Computed values

## Ti3Ni3GeSi2 (P-62m), (10-10) surface, 21.0 Å film
r²SCAN results
⟨d_NN⟩: 2.403 angstrom
extent of the slab's atomic coordinates along the surface normal: 20.04 angstrom
shortest interatomic distance: 2.272 angstrom

## scandium tin nitride (Sc₂SnN) (R3̄m), (112̄0)-oriented surface, t_film = 4.9 Å
r²SCAN results
E_vac − E_F: 2.97 eV